Simulation summary

compound, system, functional, remark, ⁹¹Zr principal hyperfine coupling constant of smallest magnitude [MHz], intermediate-magnitude principal value of the ⁹¹Zr hyperfine tensor [MHz], largest-magnitude principal value of the ⁹¹Zr hyperfine tensor [MHz]
m-ZrO2, "Si_{Zr}-O_{i} complex, charge -1, spin 1/2, about C1 symmetry, nucleus: Zr with 7 O at 2.08 to 2.21 Å, 3.28 Å from the atom with the most spin", HSE06, this charge is never the stable one; the isotropic part is numerically unsure by about 3 MHz; the isotropic part lacks core polarization, 4.04, 6.04, 6.43